Calculated properties

SiO2, recoiling Si atom, α-quartz structure, bonded to 4 O, 180-atom cell at 0 K, kicked along [-0.76 1 -0.24 0.7], 9° from pointing at a bonded neighbour, on a line that passes 0.2 Å from the O atom 1.6 Å ahead by r²SCAN molecular dynamics => highest kinetic energy reached by any atom except the primary knock-on atom after a recoil of 29.7 eV 16.3 eV
one-OH-one-H-per-dimer Si(100)-(2×1) with all OH on the same side of the row, after 0.8 nm⁻² of the OH is displaced by Cl, periodic surface cell, 1.18 nm² in area by RPBE//r²SCAN+rVV10 (remark: r2SCAN+rVV10 missed its lab check on level shifts) => shift of the vacuum level from the unmodified surface, relative to the potential deep in the slab 0.38 eV
interstitial B atom at the Σ9 (221)[1-10] symmetric tilt boundary of CsCl-structured NiAl, one solute per 0.74 nm² of boundary area by r²SCAN (remark: not checked against measurements; the cut leaves faces that lie above the crystal's plain ones) => Rice-Wang change in work of separation per solute atom, solute at its most stable site on either fracture surface (negative if embrittling) -2.13 eV, ΔW_sep per unit area with the solute on its preferred fracture surface, at the most stable site -0.46 J/m², FS segregation energy of the solute from an interstitial site in bulk NiAl, minimum-energy site on either fracture surface (negative = bound) -4.10 eV
ordered GeSe₀.₇₅S₀.₂₅ (P-1), substitutional zirconium impurity at the germanium site, ordered alloy, 2i site coordinated by 1 S and 2 Se, mean distance 2.53 Å by HSE (remark: a lower state may be missing; a further charge may be stable) => maximum stable charge state, q_max 2 e, lowest stable charge state q 0.00 e
reaction Ir(CH3C(O)CHC(CH2)O)(acac)2* → Ir(acac)2* + CH3C(O)CHC(CH2)O* on Al/Ir-terminated IrAl(110), acac: acetylacetonate by rev-vdW-DF2 (remark: this method missed its lab check; the barrier may be far too high, as the path may not begin at the reactant's lowest pose; only an estimate, as no saddle converged) => reaction barrier measured from the adsorbed reactant 0.50 eV
reaction Mo((CH3)3CN)2Cl2* + SiH3* → Mo((CH3)3CN)2Cl* + SiH3Cl* on Mo(110) by rev-vdW-DF2 (remark: this method missed its lab check; only an estimate, as no saddle converged; the top lies below the separated reactants or products) => reaction barrier referenced to the separately adsorbed reactants 0.77 eV
[Y(HO₂)₂(H₂O)₅]⁺ = [Y(HO₂)₂(OH)(H₂O)₃] + H₂O + H⁺ (aqueous), ligand, in any protonation state: peroxide by ωB97M-V/SMD//B3LYP-D4 with no outer waters and a literature proton hydration energy (remark: this method missed its lab check; the method's mean absolute error on like measurements is 4.1 log units) => pK_a at 25 °C 9.3, standard reaction Gibbs energy at 25 °C 52.9 kJ/mol
the reaction SiClF3* → SiF3* + Cl* on Si-terminated IrSi(011) (axes b < a < c) by optB88-vdW//rev-vdW-DF2 (remark: not checked against measurements) => reaction energy relative to isolated adsorbed species, without coadsorbate interactions -1.42 eV
formation of adsorbed cyclopentadiene and H* from cyclo[CH₂CH₂CHCHCH]* on Ru(0001) by r²SCAN+rVV10//rev-vdW-DF2 (remark: the same calculation in rev-vdW-DF2 missed its lab check) => reaction barrier measured from the adsorbed reactant 0.32 eV
bare cubic TaN(100), distorted, F atom (bonded to Ta of the surface; one of 2 alike) of reacted F2 (split into 2 × F (on Ta)), coverage 0.65 per nm² by RPBE ΔSCF on r²SCAN+rVV10 geometries (remark: not checked against measurements; the thin slab distorts; the surface is metastable, as it has a lower form; the slab is probably too thin, so it may be 0.4 eV off; other products may be lower) => change in F 1s binding energy from that of F bonded to F in F₂ vapour, after adding the surface's pre-adsorption work function -9.31 eV
single gas-phase pair of neutral Ta and Pt atoms, most stable electronic state found, E = 0 for the dissociated atoms by scalar-relativistic PBE0 (remark: not checked against measurements) => interaction energy at a separation of 1 Å 288.8 eV
Si₃N₄ (amorphous, 4.3 NH₂ + 4.3 NH per nm²), I atom (bonded to Hf; one of 4 alike) of intact adsorbed HfI4, surface coverage 0.86 nm⁻² by r²SCAN ΔSCF on r²SCAN+rVV10 geometries (remark: its lab check passed, but had no case like this; one small patch, and a learned potential made the glass; the surface is metastable, as it has a lower form; at best metastable, as a reacted form is lower) => I 3d5/2 XPS peak position on a binding-energy scale zeroed at the adsorbate-free surface's vacuum level and calibrated with one measured line 622.96 eV
Al2O3 on cation-terminated In0.5Ga0.5As(001), O atom (bonded to 1 Al at 1.77 Å and 1 Ga at 1.80 Å with an angle of 116°; 1.8 Å from the defect's centre; 0.1 Å into the amorphous Al2O3 from the interface) at a Ga dangling bond (backed by two As and one O) (charge +1; 0.9 Å into the In0.5Ga0.5As from the interface) in a stack by HSE06 ΔSCF (remark: atoms' shifts narrowly missed their lab check; one small model of the interface; the alloy is an ordered stand-in) => O 1s binding energy shift with respect to the same atom without the defect 0.77 eV
porous OSG (SiCOH) with CH3/Si = 2/3 (Si₂₇C₁₈O₄₅H₅₄ cell), reaction Si-CH3 + H2O → Si-OH + CH4 of one molecule with one Si-CH3 bond, lowest obtained in a survey of bonds of the same type by PBE0-D3(BJ) on r²SCAN+rVV10 geometries (remark: barely checked against measurements; the glass is a bond-switching model; probably about 0.2 eV too low, to judge by coupled cluster on molecules; includes a lasting rearrangement of the glass) => E(TS) − E(free molecule) − E(empty glass) 1.71 eV
the reaction N2H4* → 2 NH2* on Cu(111) by harmonic transition-state theory on rev-vdW-DF2 (remark: this method missed its lab check on barriers) => log10 of the rate constant of the forward reaction in s⁻¹ at 200 °C 5.5, log10 of the rate constant of the forward reaction in s⁻¹ at 300 °C 6.9, log10 of the rate constant of the forward reaction in s⁻¹ at 400 °C 7.8, log10 of the reverse rate coefficient in s⁻¹ per surface site at 300 °C, for unit coverages of the reacting species -1.2, log10 γ at 300 °C, γ = reaction probability per gas-surface collision -2.4
AlHI adsorbed on Al-terminated γ-TiAl(110) by rev-vdW-DF2 (remark: some starts fell apart, so it may be short-lived) => adsorbate net charge from Bader charge analysis -0.80 e, ΔWF on adsorption, 1.37 nm² per adsorbate 0.33 eV, largest harmonic frequency of the adsorbed species 1267 cm-1